{"compound": "fcc La", "space_group": "Fm-3m, No. 225", "system": "Cd at a substitutional site, 1 in every 27 substituted", "method": "r²SCAN", "lattice constant a [Å]": 5.243, "mean distance from the doped site to its 12 nearest neighbours [Å]": 3.635, "change in volume per atom [%]": -1.781}
{"compound": "PbMgSeTe", "space_group": "R3m, No. 160", "system": "(11-20)-oriented surface, t_film = 8.5 Å", "method": "LDA", "ionization potential [eV]": 5.3}
{"compound": "RbYCdAs2", "space_group": "Cmc21, No. 36", "system": "(010)-oriented surface, t_film = 7.5 Å", "method": "PBE+rVV10L", "calculated smallest direct gap [eV]": 0.366}
{"compound": "PdNiSi2", "space_group": "P21/m, No. 11", "method": "LDA", "remark": "without LO-TO splitting", "top optical phonon [cm⁻¹]": 403}